Computed values

compound; case; method; remark; result
Al2Te3 analogue of monolayer α-In2Se3; relaxed from a polar start, fourfold metal below and sixfold above; PBEsol; not checked against measurements; "in-plane lattice constant 4.064 Å; height difference h between the uppermost and lowermost atomic planes 6.86 Å; middle-anion height above the mean metal plane 0.441 Å; 2D electric polarization along the upward surface normal -11.55 pC/m; out-of-plane electrostatic potential difference Δφ, vacuum above minus below -1.304 V"
reaction Ir(CH2CHCHCH2)(Cp)* → Ir(cyclo[CCHCHCHCH])(CH2CHCHCH2)* + H* on Ir(111) precovered with 7.4 O per nm²; 1.61 nm² cell; r²SCAN+rVV10//rev-vdW-DF2; "the same calculation in rev-vdW-DF2 missed its lab check on clean surfaces' barriers; any barrier to entering the layer is left out"; transition-state level on the energy profile, with the gas-phase reactant as zero -1.00 eV